Calculated properties

HfO₆Si₂ (C2/c, #15) by an optimally tuned hybrid with spin-orbit coupling => computed bandgap energy 9.19 eV
As₃PbPd₄ (Imm2, #44), (101)-oriented surface by r²SCAN => specific surface energy 0.64 J/m²
Ga2Ti2O7 (P2/m) by HSE06 => computed Eg^dir 3.91 eV, computed electronic band gap Eg with SOC included 3.87 eV
LaI3 (Cmcm), (010) surface by r2SCAN+rVV10 => specific surface energy 0.12 J/m²
BaPt₅ (P6/mmm, #191), (21-31)-oriented surface by r²SCAN => specific surface energy 1.50 J/m²
Sr2CoGe2O7 (P-421m) by r2SCAN+U => computed Eg^dir 2.69 eV
C₃Mo₂Ti₂ (C2/m, #12) by LDA => enthalpy of formation -0.64 eV atom⁻¹
PdPrSb₂ (P4/nmm, #129), (112)-oriented surface by r²SCAN => vacuum work function 4.14 eV
Mg5Ti13O30 (Pm), (102) surface by r²SCAN => specific surface energy 0.94 J/m²
Cu₃OPSe₃ (Cm, #8), P-site B (B_P) by r2SCAN, against HSE06's band edges => acceptor ionization energy ΔEA from the valence band edge 0.01 eV, trap depth of the deepest defect level, relative to the nearest band edge 0.28 eV
AlHf₃ (P6₃/mmc, #194), (10-10)-oriented surface by r²SCAN => vacuum work function 3.48 eV
Au₂La₅ (C2/c, #15) by r²SCAN => rigidity modulus 13 GPa, Young's modulus 35 GPa